crystal & symmetry & case & theory & remark & result \\
\hline
LaAlTeO$_{6}$ & P$\bar{3}$1c & - & r2SCAN+U, at the ground state's structure & - & estimated depth of the Ce³⁺ 5d level below the conduction band edge -0.01 eV \\
Ac$_{3}$Cu$_{4}$Ge$_{4}$ & Immm & - & DFT-r2SCAN & - & formation enthalpy -0.61 eV atom⁻¹ \\
AlTiVO4 & Imma & - & DFT-r2SCAN & - & calculated band gap 0.36 eV \\
InAl$_{3}$Te$_{6}$(01$\bar{1}$1) surface & P3$_{1}$ & - & DFT-r2SCAN & may be polar & E$_{surf}$ 0.36 J m⁻² \\
GdSi$_{23}$O$_{47}$F & P1 & - & DFT-r2SCAN & the magnetic order is undecided & net magnetic moment μ 0.10 μB/atom \\
Cd4Ta2O9 & P21/c & - & DFT-r2SCAN & - & formation enthalpy -2.15 eV atom⁻¹ \\
Mo5Ge3 & I4/mcm & (100) surface & DFT-r2SCAN & - & E$_{surf}$ 1.74 J m⁻² \\
AgMo$_{2}$O$_{7}$ & P$\bar{1}$ & - & r2SCAN+U & - & G-modulus 19 GPa; Young's modulus 50 GPa \\